When a neutral Si-site vacancy (site 4 of 4) in SnSi2 (tin silicide) (P2/m) (24-atom supercell, Si-rich conditions) is calculated with HSE (remark: doubtful: it includes the strain energy of another functional's geometry), the defect formation energy is 1.99 eV. When a neutral Zr-site vacancy in Zr-V-Mo compound ZrV4Mo (F-43m) (24 atoms per supercell, pure elements as reference) is calculated with r²SCAN, the defect formation energy is 5.35 eV. When a neutral P antisite on the N site in In4NP2As (Amm2) (32 atoms per supercell, pure elements as reference) is calculated with r²SCAN, the defect formation energy is -1.68 eV. We ran GGA-PBEsol on a neutral Ti-site vacancy (8-fold site) in Ti5Ta5Si6 (titanium tantalum silicide) (Amm2) (32 atoms per supercell, pure elements as reference) and found that its defect formation energy is 2.73 eV. We ran MACE-MPA-0 (machine-learned potential) on a neutral S-site vacancy (site 3 of 4) in W2S2SeTe (P3m1) (36 atoms per supercell, pure elements as reference) (remark: doubtful: it includes the strain energy of another functional's geometry) and found that its defect formation energy is 3.05 eV. When a neutral O-site vacancy in ZnInNO (Pmc2_1) (32 atoms per supercell, pure elements as reference) is calculated with GGA-PBEsol, the defect formation energy is 3.57 eV. We ran r2SCAN+D3(BJ)-ATM on a neutral O vacancy (5-fold site) in Ba2CuWO6 (I4/mmm) (30-atom cell, from the pure elements) and found that its defect formation energy is 3.97 eV. When a neutral B-on-Rh antisite in Ti2Rh6B (Fm-3m) (36-atom cell, from the pure elements) is calculated with r²SCAN (remark: doubtful), the defect formation energy is 1.08 eV.